Simulation summary

Compound & Case & Theory & Remark & Intrinsic atomic orbital (IAO) charge of the Sn atom [e] & IAO charge on the I ligand [e] & ⟨q$_{IAO}$⟩ of the H₂O ligands [e] & IAO charge on the most positive H [e] \\
\hline
[SnI(H$_{2}$O)$_{5}$]⁺ in aqueous solution & pentagonal pyramidal, singlet & ωB97M-V/SMD//B3LYP-D4 with no outer waters & a structure keeps a stray imaginary mode & 0.97 & -0.48 & 0.10 & 0.426 \\